Simulation summary

According to r2SCAN, Dy₁₅O₂₅Tl (P1) has a rigidity modulus of 63 GPa and a modulus of elasticity in tension of 167 GPa.
At the r2SCAN level, TlV4Se4S4 (Cm) shows a rigidity modulus of 11 GPa and a modulus of elasticity in tension of 29 GPa.